DFT results

According to rev-vdW-DF2, atomic fluorine on Nb(110) (F areal density 1.6 nm⁻², minimum-energy site) has a z(F) − z(top atoms of clean surface) of 1.42 Å, a nearest F–Nb separation of 2.24 Å and a QTAIM charge of F of -0.79 e.
At the r²SCAN with HSE06 band edges level, a substitutional Au impurity at the Dy site in bixbyite dysprosium oxide (Wyckoff 24d, CN = 6 (O), d_avg = 2.28 Å, μi = μi(elemental phase)) (remark: the guest's 4f shell is frozen; not checked against measurements) shows a formation energy ΔEf with the Fermi level at the center of the bandgap of 10.18 eV and an energetically most favorable charge state, Fermi level halfway between VBM and CBM of 0.00 e.
At the BEEF-vdW on rev-vdW-DF2 geometries level, an ordered monolayer of the phosphonic acid C18H39O3P (R-PO(OH)2 → RPO3H* + ½ H2, R = octadecyl) on pristine Co(0001) (3.17 molecules/nm², 1 per cell) (remark: this kind of calculation missed its lab check; such changes were mostly too negative) shows a ΔWF upon coating of -0.94 eV.
At the harmonic transition-state theory on optB88-vdW//rev-vdW-DF2 level, Si₃H₈* dissociation to SiH₃SiHSiH₃* + H* on the (101̄2) face of Si-terminated TaSi₂ carrying 3.9 N(CH₃)₂ per nm² (surface cell area 1.53 nm²) (remark: the same calculation in rev-vdW-DF2 missed its lab check on clean surfaces' barriers; the surface itself rearranges; the layer rearranges into a higher form than its reference, and a lower one may exist; an adsorbed state may be short-lived; the saddle has no imaginary mode on a rigid slab; the saddle is mainly another motion than the bond's breaking) shows a 300 °C reverse rate constant per site at unit coverages, log10(k/s⁻¹) of -0.4.